First-principles data

a-TiO2 with an OH site density of 4.1 sites/nm², reaction O-H* + TiCl4 → O-TiCl3* + HCl at a full inhibitor layer of acetylacetone (enol) (bound by Hacac + OH* → C5H7O2* + H2O; 2.0 per nm²), less one molecule per cell,, lateral cell area 1.46 nm², under 10 Pa of gas / transition-state theory on HSE06-D3(BJ)//r2SCAN+rVV10 (remark: not checked against measurements; one patch of a glass that a learned potential made; with estimated vibrations) / log10 of the net rate per site in s⁻¹, ignoring competing reactions (150 °C) 4.3 / log10 of the net rate per site in s⁻¹, ignoring competing reactions (250 °C) 4.2 / log10 of the net rate per site in s⁻¹, ignoring competing reactions (350 °C) 4.2
clean (100) surface of TiN, reaction [C3H3N2]* + Ru(tmm)(CO)3 → [C3H3N2]Ru(tmm)(CO)2* + CO (Ru(tmm)(CO)3 = tricarbonyl(trimethylenemethane)ruthenium) at a full inhibitor layer of imidazole (bound by imidazole → C3H3N2* + ½ H2; 3.9 per nm²), less one molecule per cell,, lateral cell area 1.78 nm², under 10 Pa of gas / transition-state theory on optB88-vdW//r2SCAN+rVV10 (remark: not checked against measurements; an unconfirmed saddle; with estimated vibrations) / log10 of the net rate per site in s⁻¹, ignoring competing reactions (150 °C) -2.6 / log10 of the net rate per site in s⁻¹, ignoring competing reactions (250 °C) -1.2 / log10 of the net rate per site in s⁻¹, ignoring competing reactions (350 °C) -1.3